Simulation summary

| Crystal | Space group | System | Functional | Remark | Result |
|---|---|---|---|---|---|
| the gas-phase reaction SiF3N(CH3)2 → SiF3N(CH2)(CH3) + H | - | - | optB88-vdW//PBE0-D3(BJ) | not checked against measurements | enthalpy change for the reaction at 298 K 382.2 kJ mol⁻¹ |
| amorphous SiO2 with 4.1 OH per nm² | - | band of the antisymmetric deformation of CH3 bonded to N (the lower in wavenumber of 2 such; 2 modes per cell) at the reacting site after the step O-H* + O-Hf(NEtMe)3* → (O)2Hf(NEtMe)2* + HNEtMe (earlier: Hf(NEtMe)4 binds at O-H and loses NEtMe as HNEtMe), 1.5 nm² cell | r²SCAN+rVV10 | such values missed their lab check in r2SCAN+rVV10; one small patch, and a learned potential made the glass; the product may have lower forms | intensity-weighted harmonic frequency ΣI_iω_i/ΣI_i 1454 cm⁻¹; harmonic freq. (deuterated, H → D) 1045 cm⁻¹ |
| wurtzite Al0.75Sc0.25N with substitutional Be on 6.25% of cations, charge-compensated by N vacancies on 2.08% of the N sublattice | - | σ = 0, single SQS configuration, Al33Sc12Be3N47 | DFT (PBEsol) | - | ε_⊥^S (static, E ⊥ c) 9.92; static dielectric tensor component ε_33 at fixed strain 12.57 |
| Ru (0001), bare | - | reaction [C5H6O2]H* + HfCp(OMe)3 → [C5H6O2]Hf(C5H5)(OMe)2* + MeOH (HfCp(OMe)3 = (cyclopentadienyl)trimethoxohafnium) at a full inhibitor layer of acetylacetone (enol) (bound by Hacac → C5H7O2* + ½ H2; 2.5 per nm²), 1.57 nm² supercell | optB88-vdW//r²SCAN+rVV10 | not checked against measurements | ΔE_TS (vs. separated reactants) -0.09 eV; activation barrier relative to the adsorbed state 0.95 eV; adsorbed-product state energy with respect to the isolated reactants -0.85 eV; E(separated products) − E(separated reactants) -0.31 eV |
| gas-phase ion-pair formation e⁻ + Cu(OH)(Me-amd) → Cu(Me-amd)⁺ + OH⁻ + e⁻ | - | Me-amd: N,N'-dimethylacetamidinato | ωB97M-V//ωB97X-D3(BJ) | not checked against measurements | 0 K thermochemical limit for the reaction 8.26 eV |
| amorphous In-Ga-Zn oxide (In:Ga:Zn = 10:1:1) | - | In atom (bonded to 6 O at 2.06 to 2.38 Å), defect-free, quenched sample 1 | r²SCAN with semicore states | such values missed their lab check, which had only other elements; a learned potential made the glass | C_Q(¹¹⁵In) 253 MHz |
| rock-salt MgO supercell with 4 of its 16 Mg atoms replaced by Be | - | one special quasirandom structure, (001) film biaxially strained by -2%, space group P1, pseudocubic a ≤ b | DFT-LDA | the same calculation in r2SCAN+rVV10 missed its lab check; r2SCAN+rVV10 missed a lab check of how strain shifts anatase's soft mode | soft-mode frequency along the a axis 402 cm⁻¹; ω_soft (E ∥ b) 169 cm⁻¹; soft phonon frequency for polarization along c 265 cm⁻¹; proportion of the ionic dielectric response along a arising from the soft phonon 0.10; proportion of the ionic dielectric response along b arising from the soft phonon 0.11; fraction of the c-axis ionic permittivity due to the soft mode 0.08 |
| hydroxylated monoclinic HfO2(-111), with 2.3 terminal OH and 2.3 bridging OH per nm² | - | band of the skeletal bend at Hf bonded to F and six O (mixed with the skeletal bend at W bonded to five F and two O; the 2nd highest in wavenumber of 4 such; one mode per cell) at the reacting site after the step O-H* + WF6 → O-WF5* + HF, 1.3 nm² cell | DFT (PBEsol) | such values missed their lab check in r2SCAN+rVV10; the product may have lower forms | ω_harm 554 cm⁻¹ |
| 2H-molybdenum disulfide | No. 194 | N dopant on a S site, 2H phase, experimental lattice constants, charge state 0, C_3v symmetry | DFT (PBEsol) | - | interatomic distance d_N–Mo from the defect N, averaged over 3 adjacent Mo atoms 2.003 Å |
| cerium-doped Hf0.5Zr0.5O2 in the polar Pca2_1 phase, Ce on 18.8% of cation sites | - | fully relaxed at zero stress, one Hf13Zr13Ce6O64 special quasirandom structure, uniform switching path that exchanges the polar and spacer layers | DFT (PBEsol) | not checked against measurements | polarisation switching barrier 21.9 meV per formula unit; end-point energy difference of the switching path (final minus initial) at fixed dopant arrangement 2.0 meV per formula unit; ferroelectric polarization P_s along c, half of the total reversal 2P_s 44.7 μC/cm² |
| Hf0.5Zr0.5O2 with the monoclinic P21/c structure, Ga acceptors on 6.25% of the cation sublattice, O-site vacancies (1.56%) providing charge compensation | - | epitaxially strained to the (111) plane of the polar phase at +2% biaxial strain, in its own lowest-energy orientation, single Hf15Zr15Ga2O63 SQS | DFT (PBEsol) | not checked against measurements | mean static dielectric constant at fixed strain 22.0; static ε^S_33 in the film frame, long axis at ~55° and twofold axis at ~55° to the film normal, normal within the obtuse monoclinic angle 22.4; direction-averaged optical permittivity 5.24; smallest principal static relative permittivity, strain-clamped 19.5; intermediate principal static κ at fixed strain 21.4; largest eigenvalue of the static dielectric tensor at fixed strain 25.1 |
| beta-gallium oxide | No. 12 | vacancy on the O sublattice, 1×10²⁰ cm⁻³ defects of charge +2 on threefold O sites shared by two Ga-centered tetrahedra, ignoring phonon scattering by free carriers, mean over all directions | HSE06 (partly with r²SCAN force constants) + T-matrix and Boltzmann transport | the same calculation in r2SCAN missed its lab check on dopants that give free carriers; the defect's scattering is probably a little low; a lower structure may have been missed; this charge state may not be the stable one | phonon heat conductivity at a temperature of 200 K 18.0 W/m-K; phonon heat conductivity at a temperature of 400 K 9.41 W/m-K; phonon heat conductivity at a temperature of 600 K 6.56 W/m-K |
| dissociative electron attachment to gas-phase HfOBr2 yielding Br⁻ and HfOBr | - | - | B2GP-PLYP-D3(BJ)//ωB97X-D3(BJ) | not checked against measurements | 0 K thermochemical limit for the reaction 1.11 eV |
| MoCl5* + SiH3* → MoCl4* + SiH3Cl* on Mo(111) | - | - | rev-vdW-DF2 | this method puts whole depositions too far uphill | ΔE_r (each adsorbed species calculated separately) 1.41 eV |
| HfO2, tetragonal, S.G. P42/nmc, 50% of cation sites occupied by Zr | - | σ = 0, single SQS configuration, Hf16Zr16O64 | DFT-LDA | the same calculation in r2SCAN+rVV10 missed its lab check; functionals disagree widely | mean static dielectric constant at fixed strain 46.2; smallest principal static relative permittivity, strain-clamped 19.1; intermediate principal static κ at fixed strain 58.9; largest eigenvalue of the static dielectric tensor at fixed strain 60.5 |
| LaNiSi2 | No. 63 | structure optimized with r2SCAN, axes chosen so that b > a > c | LAK + Boltzmann transport with a constant mean free path | the same calculation in r2SCAN missed its lab check; so anisotropic that a polycrystal's value can lie far from the mean | apparent carrier density 1/(e·abs(⟨R_H⟩)) at 295 K 3.29 ×10²² cm⁻³; Hall mobility per nanometre of carrier mean free path (T = 295 K) 1.24 cm²/(V s) |
| H loss from SiHOCH(CH3)2* to give SiOCH(CH3)2* and H* on Si-terminated C49-TiSi2(021) (a axis shortest, b axis longest) | - | - | RPBE//rev-vdW-DF2 | not checked against measurements; the surface itself rearranges | ΔE_r (each adsorbed species calculated separately) -0.98 eV |
| amorphous InGaZnO4 with a low mass density of 5.24 g cm⁻³ | - | Zn atom (bonded to 3 O; to 4 O without the defect; 2.60 Å from the defect) at an O vacancy (charge 0; the missing O was bonded to 1 In, 1 Ga and 1 Zn; nearest metals In at 1.4 Å, Ga at 1.4 Å, Zn at 2.6 Å, Zn at 3.4 Å and Zn at 3.5 Å) | LAK on r²SCAN geometries | such values missed their lab check; a learned potential made the glass | ⁶⁷Zn quadrupolar coupling constant C_Q 55.3 MHz |
| single boron solute atom on a substitutional site 4.6 Å below the (111) surface of platinum | - | relaxed B position: off-site | RPBE on rescaled rev-vdW-DF2 geometries | the same calculation in rev-vdW-DF2 missed its lab check on pure metals | substitution energy of B for Pt (B referenced to gas-phase BH3 minus 3/2 H2, Pt to solid Pt) -1.00 eV |
| bare Si(100), with buckled dimers (p(2×2)) | - | F atom (in F3S; bonded to S; F-S 1.61 Å) of reacted SF6 (split into F3S (on Si) and 3 × F (on Si)), coverage 0.85 per nm² | r²SCAN ΔSCF on r²SCAN+rVV10 geometries | not checked against measurements; other products may be lower; less sure, as electrons probably drifted into a level that the hole pulls down | F 1s BE shift (reference: F attached to S in SF6 vapor) -3.61 eV; F 1s core-level shift minus its initial-state part, relative to F bonded to S in gas-phase SF6 -3.08 eV |
| I in place of one Al atom 4.3 Å below the Al/Rh-terminated RhAl(110) surface | - | - | rev-vdW-DF2 | - | vertical position of I above the clean surface's outermost atoms -4.23 Å; displacement Δr of I from its nominal lattice site 0.08 Å; I–Rh NN distance 2.61 Å; I–Al NN distance 3.06 Å; Bader charge of the iodine atom 0.21 e; maximal displacement magnitude among host atoms 0.17 Å |
| α-PbO2-type TiO2 with 2 Nd for Ti and 1 O vacancy in 16 formula units | - | lowest arrangement found, stress-free, space group P1 | HSE06 on r²SCAN+rVV10 geometries | not checked against measurements; the α-PbO2-type cell is partly reconstructed; the α-PbO2-type cell's phonons weren't tested; 4f levels left out | computed electronic band gap 4.1 eV |
| 4H-SiC | P63mc | Ir on Si's site, 4H polytype, hexagonal (h) Si site, charge +1, no free-carrier scattering, averaged over directions | PBEsol (partly with r²SCAN force constants) + T-matrix and Boltzmann transport | the same calculation in r2SCAN missed its lab check on dopants that give free carriers; the defect's scattering is probably a little low; rough, as it's largely extrapolated to long waves; from a small supercell, whose images affect the defect strongly; the force constants are rough | k_L (300 K, defect conc. 1e21 cm⁻³) 35.8 W/m-K |
| CNH(a) → CN(a) + H(a) on the Si-terminated (10-12) face of TaSi2 | - | - | rev-vdW-DF2 | the surface itself rearranges; the barrier may be far too high, as the path may not begin at the reactant's lowest pose | N–H distance in the transition state, breaking bond 1.35 Å; magnitude of the imaginary frequency at the transition state in the rigid-slab approximation 1281 cm⁻¹; transition-state net Bader charge of the adsorbate -1.26 e; ZPE correction to E_a,fwd -0.23 eV |
| the aqueous equilibrium [CdCl2(H2O)4] + Cl⁻ ⇌ [CdCl3(H2O)3]⁻ + H2O | - | - | PBE0-D3(BJ)/SMD//B3LYP-D4 with 12 explicit outer waters | the same calculation in ωB97M-V/SMD missed its lab check; the method's mean absolute error on like measurements is 2.2 log units | base-10 logarithm of the binding constant K at 25 °C 1.4 |
| indium gallium oxide (amorphous, 1 In per 5 Ga) | - | O atom (bonded to 3 Ga; 3.94 Å from the defect) at an O vacancy (charge +2; the missing O was bonded to 4 Ga; nearest metals Ga at 2.2 Å, Ga at 2.2 Å, Ga at 2.5 Å, Ga at 2.7 Å and Ga at 3.5 Å) | r2SCAN meta-GGA | such values missed their lab check; a learned potential made the glass | C_Q(¹⁷O) 4.50 MHz; quadrupolar asymmetry parameter η_Q 0.54 |
| gas-phase dissociation MoCl4(NEt2) → MoCl3(NEt2) + Cl | - | - | ωB97M-V//ωB97X-D3(BJ) | not checked against measurements | bond dissociation energy at 0 K 2.23 eV |
| amorphous In-Ga-Zn-O (In:Ga:Zn = 1:2:1) | - | O atom (neighbours Zn at 1.98 Å (which has 5 O), Ga at 2.01 Å (5 O), In at 2.18 Å (5 O), In at 2.25 Å (5 O); 2.79 Å from the defect) at an O vacancy (charge +2; the missing O was bonded to 3 In; nearest metals In at 2.3 Å, In at 2.5 Å, In at 2.7 Å, Ga at 3.3 Å and Ga at 3.9 Å), 1 eV broadening, energies calibrated against the measured ZnO peak | LAK with a full core hole on r²SCAN geometries | not checked against measurements; a learned potential made the glass | O K-edge XANES peak height (absolute cross section, peak 1 of 5) 0.84 Mb; peak absorption cross section at the oxygen K edge (2nd peak out of 5) 0.86 Mb; oxygen K-edge X-ray absorption cross section at peak 3 of 5 0.53 Mb; absolute height of the 4th of 5 oxygen K-edge XAS peaks 0.54 Mb; absolute height of the 5th of 5 oxygen K-edge XAS peaks 0.45 Mb |
| the reaction CHCHCHCHCCCHCH* → CHCHCCCHCH* + C2H2* on Si-terminated IrSi(011) (axes b < a < c) | - | - | r²SCAN+rVV10//rev-vdW-DF2 | the same calculation in rev-vdW-DF2 missed its lab check | forward activation barrier from the adsorbed reactant 1.36 eV |
| (111) superlattice composed of the perovskites SrTiO3 and CaHfO3 | - | 3 and 1 cation planes in turn, stress-free, space group R3 | r²SCAN+rVV10 | not checked against measurements | computed electronic band gap 3.0 eV |
| hydroxyl-covered monoclinic ZrO2(-111) with 4.5 bridged OH groups per nm² | - | band of the O-H stretch of OH bonded to two Zr (6 modes per cell), cell area 1.3 nm² | r²SCAN+rVV10 | such values missed their lab check in r2SCAN+rVV10 | intensity-weighted harmonic frequency ΣI_iω_i/ΣI_i 3764 cm⁻¹; anharmonicity-corrected wavenumber (Morse model) 3576 cm⁻¹; harmonic freq. (deuterated, H → D) 2739 cm⁻¹ |
| amorphous In-Ga-Zn oxide (In:Ga:Zn = 5:1:3) | - | O atom (bonded to 3 In; to 3 In and 1 Ga without the defect; 3.00 Å from the defect) at an O vacancy holding two H (charge 0; as two H on metals; the missing O was bonded to 3 In and 1 Zn; nearest metals In at 1.9 Å, In at 2.5 Å, In at 2.5 Å, Zn at 2.6 Å and In at 3.6 Å) | HSE06 on r²SCAN geometries | such values missed their lab check; a learned potential made the glass | C_Q(¹⁷O) 3.28 MHz |